Calculated properties

According to r2SCAN, Ta migration by the interstitial mechanism in WSi2 (space group I4/mmm) has a magnetic moment of Ta at the transition state of 0.0 μ_B, a defect relaxation volume in the saddle-point configuration of 32.0 Å3, a minimum Ta-Si distance at the transition state of 2.27 Å and a minimum Ta-W distance at the transition state of 2.52 Å.